First-principles data

Formula & Symmetry & Case & Theory & Result \\
\hline
TaW & Cmmm & - & MS2 & computed VBM–CBM gap 0.00 eV \\
Ca$_{2}$Mn$_{2}$N & P4/mmm, no. 123 & -0.5% biaxial strain in the (001) plane & PBEsol & net magnetization 0.00 Bohr magnetons per atom \\
ordered In$_{0.5}$Ga$_{1.5}$TlP$_{3}$ & P$\bar{4}$m2, no. 115 & - & PBEsol & conduction-band effective mass 0.03 m_e \\
SnSi2Ge3 & I-4m2 & +3% biaxial strain in the (001) plane & PET-OMAD-S (machine-learned potential) & mean atomic volume 24.1 Å^3/atom \\